Computed values

* tetragonal rutile SnO2, substitutional calcium on the tin site (CaSn), charge 0, spin 1, about C2v symmetry, nucleus: Sn with 6 O at 1.99 to 2.08 Å, 4.78 Å from the atom with the most spin, mean of 2 alike: hybrid DFT (HSE06) (remark: the isotropic part lacks core polarization) smallest-magnitude ¹¹⁹Sn A-tensor principal component 6.07 MHz, A(¹¹⁹Sn) principal value (middle in magnitude) 6.21 MHz, largest-magnitude ¹¹⁹Sn A-tensor principal component 6.44 MHz
* cubic diamond (C), tin-beryllium pair (SnC–BeC), charge -1, spin 1/2, about C3v symmetry, nucleus: Sn with 6 C at 1.93 to 2.46 Å and 1 Be at 1.96 Å, part of the defect, 1.96 Å from the atom with the most spin: hybrid DFT (HSE06) (remark: the isotropic part lacks core polarization) smallest-magnitude ¹¹⁹Sn A-tensor principal component -6252 MHz, A(¹¹⁹Sn) principal value (middle in magnitude) -6252 MHz, largest-magnitude ¹¹⁹Sn A-tensor principal component -7382 MHz